(010)-oriented β-Ga$_{2}$O$_{3}$ with a hydroxylated surface, 5.8 terminal and 5.8 bridge-bonded OH per nm², reaction OH* + MeOH → OMe* + H2O (surface group's replacement), in-plane supercell area 1.37 nm²
functional: r2SCAN+rVV10
length of the new Ga-O bond in the product: 1.86 Å